Formula, Symmetry, Case, Theory, Remark, Result
MgSb4Te7, P-3m1, "neutral Sb vacancy (site 1 of 2), 48-site supercell", HSE06+D3(BJ), -, theoretical widest gap near the Fermi level 0.500 eV; theoretical gap between filled and empty levels 0.000 eV
lutetium manganese germanide (LuMn2Ge2), I4/mmm, "(100) surface, 7.7-Å-thick slab", PBEsol, -, surface energy 1.99 J/m²
ZnTe, P-3m1, "neutral H interstitial, 36-atom cell", r²SCAN+D3(BJ), -, largest shift of a host atom 1.527 Å
ordered Ga0.5Al0.5Se, -, 2D sheet, PBEsol, doubtful, electron affinity 3.55 eV
intermetallic HfRhNi4, F-43m, -, vdW-DF2, -, density of states within about 0.4 eV of the Fermi level 1.599 states/eV per atom
ordered Si0.5Sn0.5, P4_322, -, GW (G0W0 from r²SCAN), -, theoretical band gap 0.47 eV
intermetallic CaAuInGa, C2/m, -, HSE06, -, density of states within about 0.2 eV of the Fermi level 0.254 states/eV per atom
intermetallic Sc3Pd2Ni, P-3m1, -, r²SCAN+rVV10, -, energy of formation -0.76 eV per atom
intermetallic Mg2TiPd9, P4/mmm, "Sc replacing Ti, 1 out of 4", optPBE-vdW, -, density of states within about 0.4 eV of the Fermi level 0.862 states/eV per atom
intermetallic Ti3In(111) surface, Pm-3m, 9.5-Å-thick slab, PBEsol, -, work function 4.43 eV
WMoSeTe3, Pmn21, "sheet, 2 layers", SCAN, -, mean electron mass 0.49 electron masses
intermetallic Ti4CoBi2(101) surface, I4/mcm, 8.7-Å-thick slab, r²SCAN, -, work function 3.77 eV